Ga3Ni3Co3ZrHf2 (space group Imm2) was studied in r2SCAN (remark: doubtful: the cells may be in different spin or electronic states, so their differences needn't come from the stated change), where its E_mix (ref. HfCoNiGa and ZrCoNiGa, both F-43m) equals -57.98 meV atom⁻¹.